With PBEsol+DMFT, we obtain for Ta8NiSi3 (P422, no. 89) a largest lasting moment of a d shell in the paramagnet of 0.058 μB, a largest instantaneous moment of a d shell of 1.088 μB and a mass enhancement of the quasiparticles of 1.020.
Calculations on L10 VIr with PBEsol+DMFT yield a largest lasting moment of a d shell in the paramagnet of 0.309 μB, a largest instantaneous moment of a d shell of 1.868 μB and a mass enhancement of the quasiparticles of 1.268.
With PBEsol+DMFT, we obtain for stannite copper manganese tin selenide (I-42m, no. 121) (biaxial ε_∥ = -1%, (001) plane) a largest lasting moment of a d shell in the paramagnet of 4.466 μB and a largest instantaneous moment of a d shell of 4.513 μB.
With PBEsol+DMFT, we obtain for LaMn2O6 (P-31m, no. 162) a largest lasting moment of a d shell in the paramagnet of 2.451 μB and a largest instantaneous moment of a d shell of 2.802 μB.
Calculations on CuCN2 (Cmcm) (on the lattice of NiCN2) with PBEsol+DMFT yield a largest lasting moment of a d shell in the paramagnet of 0.064 μB, a largest instantaneous moment of a d shell of 0.563 μB and a mass enhancement of the quasiparticles of 1.068.
Calculations on Nb2V3Al (R-3m, no. 166) with PBEsol+DMFT yield a largest lasting moment of a d shell in the paramagnet of 0.248 μB, a largest instantaneous moment of a d shell of 1.889 μB and a mass enhancement of the quasiparticles of 1.246.
With PBEsol+DMFT, we obtain for Mo2S3Se (Pm, no. 6) a largest lasting moment of a d shell in the paramagnet of 0.000 μB and a largest instantaneous moment of a d shell of 1.735 μB.
With PBEsol+DMFT, we obtain for CuPbF6 (R-3, no. 148) a largest lasting moment of a d shell in the paramagnet of 0.943 μB and a largest instantaneous moment of a d shell of 0.983 μB.
With PBEsol+DMFT, we obtain for WPd2 (I4/mmm, no. 139) a largest lasting moment of a d shell in the paramagnet of 0.009 μB, a largest instantaneous moment of a d shell of 0.827 μB and a mass enhancement of the quasiparticles of 1.023.
Calculations on Ta2Pd (P4/nmm, no. 129) with PBEsol+DMFT yield a largest lasting moment of a d shell in the paramagnet of 0.008 μB, a largest instantaneous moment of a d shell of 0.805 μB and a mass enhancement of the quasiparticles of 1.005.
Calculations on ZrTi2C (Cmmm, no. 65) with PBEsol+DMFT yield a largest lasting moment of a d shell in the paramagnet of 0.146 μB, a largest instantaneous moment of a d shell of 1.595 μB and a mass enhancement of the quasiparticles of 1.149.
Calculations on A15 V3Ge (Pm-3n) (+3.6% shear strain between [001] and [110]) with PBEsol+DMFT yield a largest lasting moment of a d shell in the paramagnet of 0.311 μB, a largest instantaneous moment of a d shell of 1.889 μB and a mass enhancement of the quasiparticles of 1.321.
With PBEsol+DMFT, we obtain for Sn3VS7Te (P3m1, no. 156) (with the lattice vectors of Sn3ZrS7Te) a largest lasting moment of a d shell in the paramagnet of 1.443 μB, a largest instantaneous moment of a d shell of 2.207 μB and a mass enhancement of the quasiparticles of 2.638.
Calculations on TaW2Mo2C5 (P3m1, no. 156) with PBEsol+DMFT yield a largest lasting moment of a d shell in the paramagnet of 0.058 μB, a largest instantaneous moment of a d shell of 1.705 μB and a mass enhancement of the quasiparticles of 1.018.
With PBEsol+DMFT, we obtain for HfTi2S3Se3 (P3m1) a largest lasting moment of a d shell in the paramagnet of 0.032 μB and a largest instantaneous moment of a d shell of 1.446 μB.
Calculations on Cr5Al4Si (P4/mmm) with PBEsol+DMFT yield a largest lasting moment of a d shell in the paramagnet of 2.753 μB and a largest instantaneous moment of a d shell of 3.162 μB.
Calculations on SrRu2S4O2 (C2) with PBEsol+DMFT yield a largest lasting moment of a d shell in the paramagnet of 0.247 μB, a largest instantaneous moment of a d shell of 1.657 μB and a mass enhancement of the quasiparticles of 1.196.
Calculations on Mo2RhIr (Pmmm) with PBEsol+DMFT yield a largest lasting moment of a d shell in the paramagnet of 0.096 μB, a largest instantaneous moment of a d shell of 1.763 μB and a mass enhancement of the quasiparticles of 1.105.
Calculations on Ta2VMo2 (R-3m, no. 166) with PBEsol+DMFT yield a largest lasting moment of a d shell in the paramagnet of 0.200 μB, a largest instantaneous moment of a d shell of 1.864 μB and a mass enhancement of the quasiparticles of 1.107.
Calculations on CaMnSiCO6 (R3) with PBEsol+DMFT yield a largest lasting moment of a d shell in the paramagnet of 4.868 μB and a largest instantaneous moment of a d shell of 4.881 μB.
With PBEsol+DMFT, we obtain for WNi3In2 (P4/mmm, no. 123) a largest lasting moment of a d shell in the paramagnet of 0.089 μB, a largest instantaneous moment of a d shell of 1.021 μB and a mass enhancement of the quasiparticles of 1.241.
Calculations on MnFe5 (P2/m) with PBEsol+DMFT yield a largest lasting moment of a d shell in the paramagnet of 1.976 μB and a largest instantaneous moment of a d shell of 2.693 μB.
Calculations on Sc2RuIr (P4/mmm, no. 123) with PBEsol+DMFT yield a largest lasting moment of a d shell in the paramagnet of 0.061 μB, a largest instantaneous moment of a d shell of 1.421 μB and a mass enhancement of the quasiparticles of 1.041.
With PBEsol+DMFT, we obtain for NbRuAl (Cmcm, no. 63) a largest lasting moment of a d shell in the paramagnet of 0.073 μB, a largest instantaneous moment of a d shell of 1.711 μB and a mass enhancement of the quasiparticles of 1.109.
With PBEsol+DMFT, we obtain for Ta2Mo3C2N3 (P3m1, no. 156) a largest lasting moment of a d shell in the paramagnet of 0.085 μB, a largest instantaneous moment of a d shell of 1.706 μB and a mass enhancement of the quasiparticles of 1.070.
With PBEsol+DMFT, we obtain for VWTaRu (F-43m) a largest lasting moment of a d shell in the paramagnet of 0.194 μB, a largest instantaneous moment of a d shell of 1.856 μB and a mass enhancement of the quasiparticles of 1.147.
Calculations on Pd (Fm-3m) with PBEsol+DMFT yield a largest lasting moment of a d shell in the paramagnet of 0.132 μB, a largest instantaneous moment of a d shell of 0.735 μB and a mass enhancement of the quasiparticles of 1.288.
Calculations on Ca3MnC4 (C2/m, no. 12) with PBEsol+DMFT yield a largest lasting moment of a d shell in the paramagnet of 2.366 μB and a largest instantaneous moment of a d shell of 2.760 μB.
With PBEsol+DMFT, we obtain for spinel MgV2O4 (under uniaxial strain of -1.6% in the [001] direction) (remark: not the ground state) a largest lasting moment of a d shell in the paramagnet of 1.923 μB and a largest instantaneous moment of a d shell of 2.141 μB.
Calculations on Ti3V3C2N4 (P3m1, no. 156) with PBEsol+DMFT yield a largest lasting moment of a d shell in the paramagnet of 1.016 μB, a largest instantaneous moment of a d shell of 2.035 μB and a mass enhancement of the quasiparticles of 1.638.
With PBEsol+DMFT, we obtain for MnP-type nickel monosilicide (biaxial ε_∥ = +1%, (100) plane) a largest lasting moment of a d shell in the paramagnet of 0.003 μB, a largest instantaneous moment of a d shell of 0.975 μB and a mass enhancement of the quasiparticles of 1.110.
With PBEsol+DMFT, we obtain for Hf2VSe4Te2 (P3m1, no. 156) (with the lattice vectors of Hf2SnSe4Te2) a largest lasting moment of a d shell in the paramagnet of 1.556 μB, a largest instantaneous moment of a d shell of 2.257 μB and a mass enhancement of the quasiparticles of 2.652.